crystal  theory  remark  standard deviation over sites of the occupied Kohn-Sham level of H, charge -1 [eV]
a-In-Si-O (In:Si = 14:1) containing an H_i defect  HSE06 (relaxed in HSE06)  a learned potential made the glass; probably too shallow; leaves out levels buried in the valence band  0.18
a-In-Ti-O (In:Ti = 5:1) containing an H_i defect  HISS  a learned potential made the glass; leaves out levels buried in the valence band  0.20